crystal  system  functional  remark  shortest Mo-N distance from the solute [Å]  shortest Mo-Ru distance from the solute [Å]  Bader charge of the Mo solute [e]  Voronoi volume of the Mo solute [Å³]
Mo at the coincidence interface of Ru(0001) with N-terminated WC-type TaN(0001)  most stable site, one solute atom per 1.01 nm², matched at 16:13 surface cells, rotated by 13.9°, TaN strained by 2.2% and 2.2%  r2SCAN  an idealized interface, with no sites tried inside the TaN  2.07  2.62  1.20  12.5